DFT results

1. alpha-quartz silica, silicon-site hafnium paired with hydrogen in an interstitial position (Hf(Si)–H(i)), charge 0, spin 1/2, about C1 symmetry, nucleus: O with 2 Si at 1.61 to 1.62 Å, 2.33 Å from the atom with the most spin, mean of 2 alike: HSE06 (remark: this charge is never the stable one) net p spin on the atom (in its PAW sphere) 0.021 electrons
2. monoclinic hafnium oxide, hafnium-site silicon paired with hydrogen in an interstitial position (Si(Hf)–H(i)), charge 0, spin 1/2, about C1 symmetry, nucleus: O with 3 Hf at 2.06 to 2.16 Å, 2.85 Å from the atom with the most spin: HSE06 (remark: this charge is never the stable one) net p spin on the atom (in its PAW sphere) 0.014 electrons